Calculated properties

B3LYP-D4/C-PCM predicts that the second intermediate in the aqueous cleavage of the Si-N bond of Si(NHSiH3)2F-NHSiH3 (a cluster model of silicon nitride) by acid hydrolysis with H3O⁺ (3 further explicit waters, etchant at 1 mol/L, associative path; at this point: adduct) has a Si-N bond distance (bond to the leaving group) of 1.726 Å, a Si-O bond length (entering group) of 1.709 Å and a bond angle between the newly attached and departing groups of 119 deg.
transition-state theory on r2SCAN+rVV10 (no better than guessing on published processes) predicts that the initial uptake of HfCl4 after the inhibitor (dimethylamino)trimethylsilane (100 Pa; a layer with a one-molecule gap in each cell wherever it stays) on TiN(111), with a full layer of NH in the places of the next N versus amorphous SiO2 with 4.1 OH per nm² (precursor pressure at the surface 10 Pa) (remark: this method missed its lab check on sticking probabilities; first steps on ideal surfaces, not a film's selectivity; one patch of a glass that a learned potential made; the slab has a lower form; this approach missed its lab check on selectivity; uptake on SiO2 may be too high) has a log10 of the uptake rate on NH-covered TiN over that on SiO2 (150 °C) of 1.5 and a log10 of the uptake rate on NH-covered TiN over that on SiO2 (250 °C) of 2.
r2SCAN with half a core hole predicts that an O atom (of a hydroxyl; neighbours Zn at 2.04 Å (which has 4 O), Zn at 2.05 Å (4 O), In at 2.24 Å (6 O); H at 0.970 Å; 0.97 Å from the defect) at interstitial H (charge +1; as a hydroxyl; nearest metals Zn at 2.5 Å, Zn at 2.5 Å, In at 2.8 Å, In at 2.9 Å and In at 3.1 Å) in amorphous In-Zn oxide (In:Zn = 1:1) (remark: such values missed their lab check; a learned potential made the glass) has a change in oxygen K-edge X-ray absorption onset energy from that of the same atom without the defect of 2.74 eV and an O K-edge XAS centroid shift vs. the same atom in the defect-free structure of 1.71 eV.
optB88-vdW//rev-vdW-DF2 predicts that Al(N(CH3)2)Br2 adsorbed on Al-terminated Al3Ta(110) (remark: the same calculation in rev-vdW-DF2 missed its lab check on binding energies) has a Gibbs free energy change on adsorption (harmonic) at 200 °C and 10 Pa of -1.36 eV, a Gibbs free energy change on adsorption (harmonic) at 300 °C and 10 Pa of -1.07 eV and a Gibbs free energy change on adsorption (harmonic) at 400 °C and 10 Pa of -0.78 eV.
DD-PBE0 + transition-state theory with r2SCAN prefactors gives a-InGaZnO4 containing one V_O (cooling rate = 270 K/ps) (sample #2, 168 atoms) (remark: a learned potential made the glass; not checked against measurements; corrected for the glass's own relaxation) a log10 D (cm²/s) at 100 °C, q = +2 of -22.0, a log10 D (cm²/s) at 200 °C, q = +2 of -16.9, a log10 D (cm²/s) at 300 °C, q = +2 of -13.6 and a log10 D (cm²/s) at 400 °C, q = +2 of -11.5.
r2SCAN+rVV10 predicts that an inhibitor layer of acetic acid (bound by AcOH → C2H3O2* + ½ H2) on bare (111) face of platinum (A = 1.67 nm², θ = 0.6 molecules nm⁻²) has a work function Φ of 5.31 eV.
DD-PBE0 on HSE06 geometries predicts that a defect pair of a substitutional antimony atom and nitrogen at an interstitial site in diamond cubic silicon (Fd-3m) (charge +1, spin 1/2, about Cs symmetry, nucleus: Si with 3 Si at 2.34 to 2.36 Å and 1 Sb at 2.66 Å, 5.89 Å from the atom with the most spin) (remark: sensitive to the k-mesh) has an atomic spin population (Voronoi partitioning) of 0.103 electrons.
optB88-vdW//rev-vdW-DF2 predicts that CCHCHCHCC adsorbed on Rh(211) (remark: the same calculation in rev-vdW-DF2 missed its lab check) has a formation energy w.r.t. CH4(g) + H2(g) of 5.78 eV.
r2SCAN+rVV10 predicts that antipolar orthorhombic (Pbca) ZrO2 with La on 12.5% of the cation sites and compensating vacancies on 3.12% of the O sites, with the dopants filling adjacent cation planes in turn, normal to the polar phase's c axis (stress-free, Zr28La4O62 cell) (remark: the antipolar phase is strongly distorted) has a mean atomic charge of La from Bader analysis of 2.15 e, a mean atomic charge of Zr from Bader analysis of 2.68 e and a mean atomic charge of O from Bader analysis of -1.35 e.
r2SCAN+rVV10 predicts that SiH4/Mo(110), clean surface (coverage 0.89 × 10¹⁴ cm⁻², molecular state) (remark: this method missed its lab check; partly dissociated, with a bond stretched by over 18%; at best metastable, as a reacted form is lower in r2SCAN+rVV10) has an E_slab+ads − E_slab − E_ads,free of -2.78 eV.
transition-state theory on r2SCAN+rVV10 (no better than guessing on published processes) gives the initial uptake of Mo(C6H6)2 after the inhibitor bis(dimethylamino)dimethylsilane (100 Pa; a full layer wherever it stays) on clean W(110) vs. a-Si3N4 bearing 4.3 NH2/nm² and 4.3 NH/nm² (precursor pressure at the surface 10 Pa) (remark: this method missed its lab check on sticking probabilities; first steps on ideal surfaces, not a film's selectivity; one patch of a glass that a learned potential made; the limits are for a further step that takes 1 s or no time; the slab has a lower form; this approach missed its lab check on selectivity; uptake on Si3N4 may be too low; uptake on W(110) is rough) a lower limit of log10 of the uptake-rate ratio W(110)/Si3N4 at 150 °C of 9.4, a lower limit of log10 of the uptake-rate ratio W(110)/Si3N4 at 250 °C of 7.7, a lower limit of log10 of the uptake-rate ratio W(110)/Si3N4 at 350 °C of 6.5, an upper limit of log10 of the uptake rate on W(110) over that on Si3N4 at 150 °C of 13.1, an upper limit of log10 of the uptake rate on W(110) over that on Si3N4 at 250 °C of 10.5 and an upper limit of log10 of the uptake rate on W(110) over that on Si3N4 at 350 °C of 8.8.
r2SCAN+rVV10 on r2SCAN geometries gives one extra Mo atom in porous carbon-doped silicon oxide (SiCOH) with two methyl groups for each three Si (+2 charge state, Fermi level at the middle of the gap, averaged over supercells using the most stable site in each) (remark: not checked against measurements; the glass is a bond-switching model) an incorporation energy with respect to bulk Mo of 5.97 eV and a formation energy with μ_Mo set to the energy of an isolated Mo atom of -0.01 eV.
PBE0-D3(BJ) gives the gas-phase reaction SeMe(OEt) → SeMe + OEt (remark: not checked against measurements) a bond dissociation enthalpy at 298 K of 207.2 kJ mol⁻¹ and a reaction entropy at 298 K and 1 bar of 168 J/(mol K).
RPBE predicts that an O-vacancy defect near the SiO2/Si(001) interface, structure 2 (0.3 Å into the amorphous SiO2 from interface 1, total charge 0, reaction: Si-Si + H2O → Si-OH + H-Si) (remark: one path at one site in one model; the bonds that change differ from those named; not checked against measurements) has an energy of the reaction-path starting point relative to the neutral site and H2O at infinite separation of 0.16 eV, an energy at the top of the minimum-energy path relative to the unreacted neutral site and isolated H2O of 0.43 eV and a final-state energy relative to the isolated neutral site and gas-phase H2O of -1.19 eV.
HSE06 ΔSCF on r2SCAN+rVV10 geometries predicts that a surface Hf atom (bonded to 6 O, and to F of the adsorbate; 1.3 Å below the adsorbate-free surface's top heavy atom; one of 2 alike) beside intact adsorbed WF6 on pristine monoclinic HfO2(-111) (coverage = 0.76/nm2) (remark: its lab check passed, but had no case like this; at best metastable, as a reacted form is lower; less sure for a transition metal in a compound) has a ΔBE(Hf 4f7/2) vs. the substrate peak of 0.18 eV.
ωB97X-D3(BJ) gives the gas-phase addition TS for MoO2Cl2 + NH3 → Mo(NH2O)(OH)Cl2 (step 1 of 2 along the singlet reaction coordinate) (remark: spin-contaminated) a Mayer bond order of the additional O–N bond between the two reactants of 0.72 and a Hirshfeld group charge Q of the atoms originating from the first reactant of -0.48 e.